{"compound": "CaMnTeO6", "space_group": "P-31c", "method": "r2SCAN+U", "Curie-Weiss temperature θCW [K]": -6.8}
{"compound": "ordered Cs0.5Rb0.5CoCl3", "space_group": "C2/c", "method": "r2SCAN+U+rVV10", "Curie-Weiss temperature θCW [K]": -37}
{"compound": "rubidium potassium osmium oxide (Rb2K2OsO4)", "space_group": "C2/m", "method": "DFT-r2SCAN", "Curie-Weiss temperature θCW [K]": -2.7}
{"compound": "Y2Co3Si", "space_group": "P63/mmc", "method": "DFT-r2SCAN", "Curie-Weiss temperature θCW [K]": 1190}
{"compound": "MnGe2F6", "space_group": "C2/c", "method": "r2SCAN+U", "Curie-Weiss temperature θCW [K]": 5.6}
{"compound": "NiCoP2S6", "space_group": "C2", "method": "DFT-r2SCAN", "Curie-Weiss temperature θCW [K]": -144}
{"compound": "magnesium manganese tantalum oxide (Mg2MnTaO6)", "space_group": "P1", "method": "r2SCAN+U", "Curie-Weiss temperature θCW [K]": 9.1}
{"compound": "C8H20Cu3N2O14P4", "space_group": "P-1", "method": "r2SCAN+rVV10", "Curie-Weiss temperature θCW [K]": -39}
{"compound": "CoSeO3·H2O", "space_group": "P21/c", "method": "r2SCAN+U+rVV10", "Curie-Weiss temperature θCW [K]": -41}
{"compound": "LiGdO2", "space_group": "Pnma", "method": "DFT-r2SCAN", "Curie-Weiss temperature θCW [K]": -19, "experiment": "LiGdO2 (phase not stated): Curie-Weiss temperature = -5 K"}
{"compound": "barium hexahydroxocuprate(II) (Ba2Cu(OH)6)", "space_group": "P21/c", "method": "r2SCAN+U", "Curie-Weiss temperature θCW [K]": -0.57}
{"compound": "Gd2(CN2)NBr", "space_group": "Cmmm", "method": "DFT-r2SCAN", "Curie-Weiss temperature θCW [K]": -22}